First-principles data

GaAg2Sr2 [C2/c], (100) face, slab thickness = 5.0 Å by HSE -> density of electronic states g(E) within roughly 0.2 eV on either side of the Fermi level 0.619 states/eV per atom
Sr7Ba2 [P-3m1], (10-10) face, slab thickness = 11.6 Å by r²SCAN -> density of electronic states g(E) within roughly 0.2 eV on either side of the Fermi level 1.667 states/eV per atom
Cu3AgRu2 [Amm2] by HSE -> density of electronic states g(E) within roughly 0.2 eV on either side of the Fermi level 0.675 states/eV per atom
MoP2 [Cmc21], (100) surface, 4.7 Å film by GGA-PBEsol -> density of electronic states g(E) within roughly 0.2 eV on either side of the Fermi level 0.618 states/eV per atom
Al4Pd5Mg [P4/mmm] by HSEsol -> density of electronic states g(E) within roughly 0.2 eV on either side of the Fermi level 0.295 states/eV per atom
In6MgCa2, (10-10) thin film, thickness t ≈ 11 Å (ordered-cell indices), Al substitution at the outermost In sites by HSE -> density of electronic states g(E) within roughly 0.2 eV on either side of the Fermi level 0.315 states/eV per atom
AlCu5AgPt [R3m], (11-20) face, slab thickness = 6.2 Å by r²SCAN (remark: doubtful) -> density of electronic states g(E) within roughly 0.2 eV on either side of the Fermi level 0.342 states/eV per atom
Ag2BaBSe4 [I-42m] by HSE -> density of electronic states g(E) within roughly 0.2 eV on either side of the Fermi level 0.350 states/eV per atom
InZnRhZr [F-43m], (110) face, slab thickness = 4.6 Å by HSE -> density of electronic states g(E) within roughly 0.2 eV on either side of the Fermi level 0.656 states/eV per atom
HfTiNi2 [P21/m] by HISS -> density of electronic states g(E) within roughly 0.2 eV on either side of the Fermi level 0.410 states/eV per atom
Pt2Ta [Immm], (001) face, slab thickness = 12.7 Å by vdW-DF-cx -> density of electronic states g(E) within roughly 0.2 eV on either side of the Fermi level 0.847 states/eV per atom
ZrPdAs2 [P4/nmm], (100) face, slab thickness = 5.8 Å by GGA-PBEsol (remark: doubtful) -> density of electronic states g(E) within roughly 0.2 eV on either side of the Fermi level 0.679 states/eV per atom
In2Pt4LaCa [P-6m2] by r²SCAN -> density of electronic states g(E) within roughly 0.2 eV on either side of the Fermi level 0.401 states/eV per atom
Ca2MgAu [P4/mmm], (110) surface, 5.1 Å film by r²SCAN (remark: doubtful) -> density of electronic states g(E) within roughly 0.2 eV on either side of the Fermi level 0.885 states/eV per atom
L21 AlPd2Ti, (110) face, slab thickness = 19.7 Å by optB86b-vdW -> density of electronic states g(E) within roughly 0.2 eV on either side of the Fermi level 0.785 states/eV per atom
U2W [I4/mmm] by HSE -> density of electronic states g(E) within roughly 0.2 eV on either side of the Fermi level 1.544 states/eV per atom, average Fermi velocity 2.949 10⁵ m/s
La2PdAgGe2 [P-6m2], (11-20) surface, 11.0 Å film by r2SCAN+D3(BJ)+SOC -> density of electronic states g(E) within roughly 0.2 eV on either side of the Fermi level 0.679 states/eV per atom
Ag5ZrSc4 [P4/mmm], (110) face, slab thickness = 9.5 Å by GGA-PBEsol -> density of electronic states g(E) within roughly 0.2 eV on either side of the Fermi level 1.052 states/eV per atom
Mo2C [R-3m], (11-20) face, slab thickness = 7.4 Å by r2SCAN+SOC -> density of electronic states g(E) within roughly 0.2 eV on either side of the Fermi level 0.766 states/eV per atom
IrNi5Zn4 [P4/mmm] by DFT-LDA -> density of electronic states g(E) within roughly 0.2 eV on either side of the Fermi level 0.620 states/eV per atom
Pt8Ge [I4/mmm], (001) surface, 7.9 Å film by r²SCAN -> density of electronic states g(E) within roughly 0.2 eV on either side of the Fermi level 0.926 states/eV per atom
SnPd2Ti, (110) thin film, thickness ≈ 9 Å, Ni substituted for the outermost Pd by MVS -> density of electronic states g(E) within roughly 0.2 eV on either side of the Fermi level 0.849 states/eV per atom
TiCoNiZn [I-4m2] by GGA-PBEsol -> density of electronic states g(E) within roughly 0.2 eV on either side of the Fermi level 0.460 states/eV per atom, average Fermi velocity 3.903 10⁵ m/s, G_VRH 78.54 GPa, modulus of elasticity (Hill average) 207.2 GPa, C11 259.9 GPa, C12 142.2 GPa
W2La3N6 [I4/mmm], (101) face, slab thickness = 3.9 Å by HSE -> density of electronic states g(E) within roughly 0.2 eV on either side of the Fermi level 0.232 states/eV per atom
Cd2Dy [P6/mmm], (11-20) face, slab thickness = 4.9 Å by BEEF-vdW (remark: doubtful) -> density of electronic states g(E) within roughly 0.2 eV on either side of the Fermi level 2.753 states/eV per atom
Ag2CaLi2As2 [R-3m], (10-11) face, slab thickness = 3.7 Å by r²SCAN -> density of electronic states g(E) within roughly 0.2 eV on either side of the Fermi level 0.168 states/eV per atom
Pd5V [Cmmm], (100) face, slab thickness = 3.8 Å by r²SCAN -> density of electronic states g(E) within roughly 0.2 eV on either side of the Fermi level 0.670 states/eV per atom, electron spin polarization in an energy window around E_F 48.20 %, max. atomic spin moment m_s 1.377 Bohr magnetons
Mo8WNb2 [C2/m], (001) face, slab thickness = 6.8 Å by r²SCAN -> density of electronic states g(E) within roughly 0.2 eV on either side of the Fermi level 1.031 states/eV per atom
Sc2PdAu [P4/mmm], (110) surface, 7.0 Å film by r²SCAN -> density of electronic states g(E) within roughly 0.2 eV on either side of the Fermi level 0.699 states/eV per atom
Ir3V2Mg [P4/mmm] by OFR2 -> density of electronic states g(E) within roughly 0.2 eV on either side of the Fermi level 0.940 states/eV per atom
BiSnIn [P3m1] by TM -> density of electronic states g(E) within roughly 0.2 eV on either side of the Fermi level 0.553 states/eV per atom, average Fermi velocity 10.59 10⁵ m/s
Y3PtZn3Si2 [P-62m] by r2SCAN+D3(BJ)-ATM -> density of electronic states g(E) within roughly 0.2 eV on either side of the Fermi level 0.384 states/eV per atom